First-principles data

| Compound | Space group | Case | Theory | Remark | Result |
|---|---|---|---|---|---|
| one Ni atom filling a single Si vacancy in the uppermost plane of the Co/Si-terminated CoSi (100) facet | - | - | rev-vdW-DF2 | this method missed its lab check on pure metals; the clean slab may be magnetic; magnetic, but relaxed without spin | substitutional incorporation energy of Ni from its ferromagnetic elemental solid, with the displaced Si placed in solid Si 1.74 eV |
| strontium–lanthanum neutral-atom pair in isolation | - | lowest-lying state found, measured from the free-atom dissociation limit | scalar-relativistic ωB97M-V | not checked against measurements | pair potential V(r) at r = 2.4 Å 1.768 eV; pair potential V(r) at r = 2.6 Å 0.971 eV; pair potential V(r) at r = 2.8 Å 0.425 eV; pair potential V(r) at r = 3 Å 0.145 eV |
| amorphous In-Ga-Zn oxide (In:Ga:Zn = 1:1:2) | - | In atom (neighbours O at 2.16, 2.18, 2.18, 2.25, 2.26 and 2.31 Å; nearest metal Zn at 3.03 Å; 4.94 Å from the defect) at an O vacancy (charge +1; the missing O was bonded to 1 In and 3 Zn; nearest metals Zn at 1.9 Å, In at 1.9 Å, Zn at 2.3 Å, Zn at 2.5 Å and Zn at 3.5 Å) | DFT-r2SCAN | not checked against measurements; a learned potential made the glass; this method's Ga and In couplings were 30 to 70% too small in two measured radicals; the isotropic part lacks core polarization; this form is never the stable one in HSE06 | isotropic hyperfine parameter a for In-115 39.2 MHz; smallest-magnitude eigenvalue of the In-115 hyperfine matrix 37.8 MHz; principal ¹¹⁵In hyperfine coupling constant of intermediate magnitude 38.3 MHz; largest-magnitude principal value of the ¹¹⁵In hyperfine tensor 41.5 MHz |
| 4H-SiC | - | barium atom occupying a carbon lattice site (Ba_C), substitutional site 2b, coordination number 4 with Si ligands, mean bond length at the site 1.88 Å | DFT-r2SCAN | - | Bader charge of the Ba atom in charge state +5 1.29 e; Bader charge of the Ba atom in charge state +3 1.29 e; Bader charge of the Ba atom in charge state +2 1.27 e; Bader charge of the Ba atom in charge state 0 1.24 e; Bader charge of the Ba atom in charge state -1 1.21 e; Bader charge of the Ba atom in charge state -2 1.20 e |
| amorphous In-Ga-Zn oxide (In:Ga:Zn = 1:3:6) | - | O atom (bonded to 1 Ga and 3 Zn; to 4 Zn without the defect; 2.93 Å from the defect) at an O vacancy (charge 0; the missing O was bonded to 2 Ga and 1 Zn; nearest metals Ga at 1.3 Å, Ga at 1.3 Å, Zn at 3.0 Å, Zn at 3.0 Å and Zn at 3.5 Å) | HSE06 on r2SCAN geometries | such values missed their lab check; a learned potential made the glass; includes a lasting rearrangement of the glass | ¹⁷O quadrupole coupling C_Q (eQV_zz/h) -3.15 MHz |
| aqueous cleavage of the Si-Ge bond of Si(OSiH3)3-GeH3 (a cluster model of SiGe under its native oxide) by HF | - | associative pathway, 3 additional explicit waters, etchant concentration 1 mol/L | ωB97M-V/SMD//B3LYP-D4 | this method missed its lab check; the change with temperature is unreliable; ωB97M-V's barriers for Ge and SiGe are far above those from measured etch rates | ΔG‡(80 °C, largest rise from reactants or any earlier minimum) 88.5 kJ/mol; log10(k_Eyring/s⁻¹) per bond at 80 °C with 1 mol/L etchant -0.2 |
| amorphous HfO2 with 6.7 OH/nm² | - | tetrakis(tert-butoxo)hafnium adsorbed on a full inhibitor layer of butanethiol (bound by BuSH + OH* → C4H9S* + H2O; 3.3 per nm²), less one molecule per cell,, 1.19 nm² supercell | ωB97M-V//r2SCAN+rVV10 | not checked against measurements; crowded by its periodic images; one patch of a glass that a learned potential made | energy change on adsorption of the intact molecule (negative if bound) -1.24 eV |
| F-loss channel forming SiBr2⁻ in DEA to gaseous SiFBr2 | - | - | ωB97M-V//ωB97X-D3(BJ) | not checked against measurements | thermochemical threshold at 0 K 3.16 eV |
| underdense amorphous InGaZnO4 of density 5.53 g/cm³ | - | Ga atom (neighbours O at 1.83, 1.83 and 1.86 Å; H at 1.67 Å; nearest metal In at 3.03 Å; 1.67 Å from the defect) at an O vacancy holding two H (charge +2; as one H on metal and a hydroxyl; the missing O was bonded to 2 In, 1 Ga and 1 Zn; nearest metals Ga at 1.7 Å, Zn at 2.0 Å, In at 2.6 Å, In at 2.9 Å and Ga at 3.1 Å) | HSE06 ΔSCF on r2SCAN geometries | not checked against measurements; a learned potential made the glass; without the cell's charged background, about 0.2 eV higher per unit of positive charge | ΔBE(Ga 2p) relative to the Ga mean in the defect-free film 0.60 eV |
| the reaction CHCHCCH* → CHCHC* + CH* on Ni/Si-terminated NiSi(010) (axes b < a < c) | - | - | RPBE//rev-vdW-DF2 | a much lower path may exist | reaction barrier measured from the adsorbed reactant 1.90 eV |
| B-Nb2O5 | C2/c | interstitial Ru | r2SCAN with HSE06 band edges | a lower state may be missing; less sure for a partly filled d or f shell; an unsure finite-size correction; the carriers may be the host's own; a charge may not be stable; the host's gap is unsure | charge-state transition level (5+/6+) referenced to the VBM 0.55 eV; charge-state transition level (5+/6+) under the CBM 3.52 eV |
| gaseous TiO⁻ | - | doublet, anion of: titanium monoxide | ωB97X-D3(BJ) | - | ZPE 0.063 eV; ω_harm 1017 cm⁻¹ |
| reaction TaCl4(OSiH3)(g) + e⁻ → TaCl3(OSiH3)(g) + Cl⁻(g) | - | - | ωB97M-V//ωB97X-D3(BJ) | not checked against measurements | thermochemical threshold at 0 K 0.19 eV |
| nitrogen–magnesium neutral-atom pair in isolation | - | lowest-lying state found, measured from the free-atom dissociation limit | scalar-relativistic PBE0 | not checked against measurements | pair potential V(r) at r = 0.7 Å 81.57 eV; pair potential V(r) at r = 0.8 Å 52.34 eV; pair potential V(r) at r = 0.9 Å 35.16 eV; pair potential V(r) at r = 1 Å 24.04 eV; pair potential V(r) at r = 1.1 Å 16.26 eV; pair potential V(r) at r = 1.2 Å 10.68 eV |
| regular Si-O bond near the interface of SiO2 on Si0.75Ge0.25(001) strained to Si | - | 0.6 Å into the Si0.75Ge0.25 from interface 1, total charge 0, reaction: Si-O + H2O → Si-OH + H-O | RPBE | one path at one site in one model; the products have a lower arrangement; not checked against measurements | final-state energy on the reaction path, measured from the unreacted neutral site and isolated H2O 2.11 eV |
| Si(nPr)Cl3 adsorbed on amorphous Al2O3 with 7.2 OH per nm² | - | coverage 0.90 per nm², reacted: split into SiC3H7Cl2 (on O) and Cl (unbound), 1 Si-Cl bond opened | HSE06-D3//r2SCAN+rVV10 | not checked against measurements; one small patch, and a learned potential made the glass; the surface is metastable, as it has a lower form; other products may be lower | energy of reactive adsorption from the gas phase, negative for exothermic adsorption -1.54 eV |
| cubic RuAl | Pm-3m | isolated 1.05 nm thick (110) slab, number of atomic layers: 5, T: 300 K, transport axis: [001] | PBEsol + non-self-consistent spin-orbit coupling on rescaled r2SCAN geometries | not checked against measurements; functionals differ widely on its moments | ballistic conductance per unit width for a Fermi level shift of -0.2 eV 16.2 G₀/nm; ballistic conductance per unit width for a Fermi level shift of -0.1 eV 15.6 G₀/nm; ballistic conductance per unit width for a Fermi level shift of +0.1 eV 14.7 G₀/nm; ballistic conductance per unit width for a Fermi level shift of +0.2 eV 13.3 G₀/nm |
| decomposition of surface-bound N2O to surface-bound N2 and oxygen adatom on Rh(111) | - | - | r2SCAN+rVV10//rev-vdW-DF2 | the same calculation in rev-vdW-DF2 missed its lab check; the slab's lower magnetic state isn't used | reaction barrier measured from the adsorbed reactant 0.24 eV; Ea,app (from the gas-phase reactant) -0.55 eV |
| Mn substituting for Al at the Σ5 (310)[001] symmetric tilt grain boundary in IrAl with the CsCl structure | - | solute swapped for an Al atom 1.3 Å from the plane of the boundary, one per 0.85 nm² of boundary area | DFT-r2SCAN | not checked against measurements | E_seg vs. substitutional solute in bulk IrAl (E_seg < 0: segregation favored) 0.06 eV |
| Mo(110) with 0.9 F per nm² on its terrace | - | etch step *MoOF2 + *F → MoOF3(g) (the Mo is an adatom, and takes F from the terrace), 1.12 nm² cell | RPBE//r2SCAN+rVV10 | not checked against measurements; a structure isn't fully relaxed | activation energy of the reverse reaction, measured from the adsorbed products 0.14 eV |
| gas-phase reaction Hdmap → CH3N(CH3)CH2CHCH2 + H2O | - | Hdmap: 1-dimethylamino-2-propanol | r2SCAN+rVV10//PBE0-D3(BJ) | not checked against measurements | ΔH_298K of reaction 76.5 kJ/mol |
| methylated a-SiO2 representing SiOCH, with surface densities of 2.8 nm⁻² for Si-CH3 and 1.4 nm⁻² for OH | - | pentanenitrile adsorbed, 1.45 nm² supercell | optB88-vdW//r2SCAN+rVV10 | not checked against measurements; one patch of a glass that a learned potential made; the slab may have a lower form | energy change on adsorption of the intact molecule (negative if bound) -1.11 eV |
| intermediate in the aqueous cleavage of the Si-N bond of SiH3-NHSiH3 (a cluster model of hydrogen-rich nitride or polysilazane) by water (helped by H3PO4) | - | 3 further explicit waters, etchant at 1 mol/L, associative path; at this point: adduct | B3LYP-D4/C-PCM | - | internuclear distance of the scissile Si–N bond to the leaving group 2.084 angstrom; new-bond length d(Si–O) 1.877 angstrom; angle between the newly formed bond and the leaving-group bond 178 deg |
| gas-phase reaction La(OEt)3 → LaH(OEt)2 + MeCHO | - | - | ωB97M(2)//PBE0-D3(BJ) | not checked against measurements | ΔH_298K for the reaction 244.1 kJ/mol |
| isolated Pd atom on suspended defect-free single-layer h-BN, strained 6% biaxially in tension | - | at the relaxed adatom position | r2SCAN+rVV10 | this method missed its lab check | magnitude of z relative to the sheet midplane 2.00 angstrom |
| hexagonal TaSi2 | P6422 | (10-12) surface plane, outer planes as cut: TaSi/Ta/TaSi/Si at depths of 0.0/0.5/0.9/1.3 Å | rev-vdW-DF2 | not checked against measurements | surface energy per unit area (at mid-range chemical potentials) 3.1 J m-2; surface energy per unit area (Si-poor limit) 3.0 J m-2; surface energy per unit area (Si-rich limit) 3.2 J m-2 |
| amorphous In-Ga-O with In:Ga = 3:1 | - | In atom (bonded to 6 O; 3.46 Å from the defect) at interstitial H (charge -1; as a hydroxyl; nearest metals In at 2.6 Å, In at 2.6 Å, In at 3.2 Å, Ga at 3.2 Å and In at 3.3 Å) | HSE06 on r2SCAN geometries | such values missed their lab check, which had only other elements; a learned potential made the glass; it may ionize in a larger cell; metals trap two of the electrons, and in HSE06 such forms are almost never as stable as charge +1 | QCC C_Q for In-115 -204 MHz |
| Ga0.75Sc0.25N in the rock-salt (B1) structure with O replacing 12.5% of the anions and 4.17% of the cation sites left vacant for charge compensation | - | fully relaxed, single Ga34Sc12N42O6 SQS | r2SCAN+rVV10 | - | effective coordination number of O 4.7; mean bond distance of O to its bonded neighbours 2.124 angstrom |
| Cu (111), bare | - | tricarbonyl(2,3-dimethylbutadiene)ruthenium adsorbed on a full inhibitor layer of butanethiol (bound by BuSH → C4H9S* + ½ H2; 6.1 per nm²), less one molecule per cell,, 1.48 nm² supercell | r2SCAN+rVV10 | - | minimum distance between hydrogen atoms of the molecule and hydrogen atoms of the inhibitors 2.22 angstrom; precursor Ru height above the top non-hydrogen atom of the undisturbed layer 1.8 angstrom; net molecular charge in the adsorbed state (Bader partitioning) -0.01 e |
| the gas-phase dissociative ionization e⁻ + GaMe3(NCMe) → GaMe3 + MeCN⁺ + 2 e⁻ | - | NCMe: acetonitrile | ωB97M-V//ωB97X-D3(BJ) | not checked against measurements | thermochemical threshold at 0 K 12.29 eV |
| wurtzite-structure Al0.67Sc0.33N with 16.7% of its cation sites occupied by La | - | (0001) film, +2% biaxial strain, one Al24Sc16La8N48 SQS | r2SCAN+rVV10 | - | crystallographic density 4.114 g cm⁻³; effective polar phonon frequency perpendicular to the c axis 460 cm⁻¹; effective polar phonon frequency for E ∥ c 390 cm⁻¹ |
| Mn segregated to the Σ11 (113)[1-10] symmetric tilt GB in face-centred cubic Ir | - | substitutional at Ir site, 2.72 solute atoms/nm² | DFT-PBEsol | - | μ(Mn solute) 2.66 μB |